Au2 Ra1 S4 Sn1 [No. 50] by HSE → computed E_g^dir 2.55 eV
In2S [P63/mmc] by HSE → computed bandgap 0.00 eV